First-principles data

SnTiO3 in P21/m, +2.4% biaxial strain in the (010) plane / r²SCAN+rVV10 / E_strain 3.756 meV atom⁻¹ / average in-plane stress (σ_xx + σ_yy)/2 (tensile > 0) 1.666 GPa
tetragonal PbTiO3 in P4mm, +2.25% shear strain between [001] and [100] / rMS-RPBEl / E_strain 0.773 meV atom⁻¹ / τ 0.789 GPa
monoclinic C₃Cd₂N₆Zn in C2/m, No. 12, +2% biaxial strain in the (010) plane / optB88-vdW / E_strain 6.424 meV atom⁻¹ / average in-plane stress (σ_xx + σ_yy)/2 (tensile > 0) 3.991 GPa
orthorhombic Ca₂F₆Hg in Immm, No. 71, -1.2% biaxial strain in the (001) plane / LDA / E_strain 1.877 meV atom⁻¹ / average in-plane stress (σ_xx + σ_yy)/2 (tensile > 0) -1.939 GPa
Sr4ZnCdBi4 in Cm, +2.4% biaxial strain in the (001) plane / MACE-MPA-0 (machine-learned potential) / E_strain 5.637 meV atom⁻¹ / average in-plane stress (σ_xx + σ_yy)/2 (tensile > 0) 1.206 GPa
monoclinic As₂In₂KORb in Cm, No. 8, +2.25% shear strain between [010] and [100] / r2SCAN / E_strain 0.848 meV atom⁻¹ / τ 0.449 GPa
beta-GaS in P6₃/mmc, No. 194, +3.6% shear strain between [1-100] and [0001] / PET-MAD-S 1.6+D3(BJ) (machine-learned potential) / E_strain 0.658 meV atom⁻¹ / τ 0.251 GPa
monoclinic As₂Se₃ in C2/m, No. 12, +1.5% uniaxial strain along [100] / rVV10 / E_strain 0.630 meV atom⁻¹ / σ (uniaxial, tension positive) 0.515 GPa